First-principles data

ordered TiSi0.5Ge0.5 (C2/m), ε_biax = +1% in the (001) plane by PBEsol => density of states N(E) averaged over approximately E_F ± 0.2 eV 0.601 states/eV per atom, ΔE vs. the undeformed cell 1.800 meV/atom, average of the two in-plane principal stresses (tension taken as positive) 2.426 GPa
CaI2 (Pnnm) by PBEsol0 => computed direct gap E_g,dir 5.191 eV
AlB5N6 (P-62m), uniaxial strain ε = -4.5% along [1-100] by PET-OMat-S+D3(BJ) (machine-learned potential) => ΔE vs. the undeformed cell 42.12 meV/atom, σ (uniaxial, tension positive) -32.98 GPa
AgGaOS (P3m1), P = 7.5 GPa by PBEsol => volumetric change -7.419 %
Nb9Fe2Ni2Si (I4/mcm) by PBE => length of lattice vector a 13.26 Å, lattice constant c 5.021 Å
Li2PbSiO4 (Pmmm) by PBE+D3 (remark: doubtful: it includes the strain energy of another functional's geometry) => E_f -1.74 eV per atom
LuCoGa5 (P4/mmm), [001] axis strained by -3%, remaining dimensions unchanged by LDA => density of states N(E) averaged over approximately E_F ± 0.2 eV 0.263 states/eV per atom, ΔE vs. the undeformed cell 9.798 meV/atom, σ (uniaxial, tension positive) -6.899 GPa
ordered MoSi0.5Ge1.5 (Amm2) by PET-OMat-S (machine-learned potential) => Hill shear modulus 132.4 GPa, E_VRH 312.7 GPa
BaCaFeNbO6 (F-43m), using the SrCaFeNbO6 cell parameters by AM05 => density of states N(E) averaged over approximately E_F ± 0.2 eV 0.255 states/eV per atom, DOS spin polarization near E_F 8.38 %, maximum site-projected spin moment 3.759 μB
ordered MnSb0.5As0.5 (P-6m2) by SevenNet-l3i5 (machine-learned potential) => E_f -0.14 eV per atom
rocksalt HfC by r2SCAN => volume per atom 12.4 Å³/atom
CdSn2O3 (C2/m), uniaxial strain ε = +2.4% along [010] by PBE => m_e* 0.45 m₀